PBEsol (partly with r2SCAN force constants) + T-matrix and Boltzmann transport run on monoclinic ZrO2 [P21/c], interstitial Ni, charge +2, no free-carrier scattering, averaged over directions (remark: the same calculation in r2SCAN missed its lab check on dopants that give free carriers; the defect's scattering is probably a little low; the host's anharmonic force constants fit less well than usual) finished: defect density required to reduce the lattice thermal conductivity by 10% at 300 K = 7.8e+19 cm^-3
HSE06 (partly with r2SCAN force constants) + T-matrix and Boltzmann transport run on α-aluminum oxide [R-3c], nickel interstitial, charge state 0, orientational average (remark: the same calculation in r2SCAN missed its lab check) finished: defect density required to reduce the lattice thermal conductivity by 10% at 300 K = 1.6e+19 cm^-3, defect density required to reduce the lattice thermal conductivity by 50% at 300 K = 2.2e+20 cm^-3
HSE06 (partly with r2SCAN force constants) + T-matrix and Boltzmann transport run on zinc-blende ZnSe [F-43m], Ga on Zn's site, charge +1, no free-carrier scattering (remark: the same calculation in r2SCAN missed its lab check on dopants that give free carriers; the defect's scattering is probably a little low) finished: defect density required to reduce the lattice thermal conductivity by 10% at 300 K = 1.5e+20 cm^-3